1. FeTi$_{2}$Si$_{2}$ in P4/mbm, tetragonal: LDA DOS near E$_{F}$ (about ±0.2 eV) 0.625 states/eV per atom, spin polarization near the Fermi level -12.14 %, maximum atom-resolved spin moment 1.804 Bohr magnetons
2. PdNiAu$_{2}$Sn$_{4}$ in P2/m, monoclinic, tin-site germanium (GeSn) (6-fold site), site fraction 1/16: BEEF-vdW (remark: doubtful: it includes the strain energy of another functional's geometry) ΔE$_{sub}$ 0.41 eV
3. Sb$_{4}$SeTe$_{5}$ in P2/m, monoclinic: B3LYP strong optical absorption onset E$_{onset}$ at 10 μm⁻¹ 1.301 eV, reflectance (589 nm) 62.06 %, refractive index at a wavelength of 589 nm 6.194, absorption index k at 589 nm 3.681, refractive index at a wavelength of 193 nm 0.828, absorption index k at 193 nm 1.588
4. BaMg$_{2}$Si$_{2}$ in I4/mmm, tetragonal, barium-site lanthanum (LaBa), site fraction 1/5: OFR2 DOS near E$_{F}$ (about ±0.4 eV) 0.339 states/eV per atom
5. Hf$_{3}$Co in Cmcm, orthorhombic: HSE DOS near E$_{F}$ (about ±0.4 eV) 0.815 states/eV per atom
6. CaThI$_{6}$ in C2/m, monoclinic, freestanding sheet, 1L: r²SCAN+D3(BJ) electron affinity 3.42 eV
7. Sr2Ag4GaSn3 in C222, Na substituting for Sr, 1 in 6: r²SCAN (remark: doubtful: the k-mesh, or the interpolation on it, may be too coarse) a-axis length 6.388 Å, unit cell dimension b 6.461 Å, c-axis length 11.82 Å, ΔV/V (per-atom volumes) -0.577 %
8. Mn$_{2}$RuAl$_{5}$ in Imm2, orthorhombic: r²SCAN (remark: doubtful: it includes the strain energy of another functional's geometry) mixing enthalpy with respect to P4/mmm Mn$_{3}$Al$_{5}$ and P4/mmm Ru$_{3}$Al$_{5}$ -1.613 meV atom⁻¹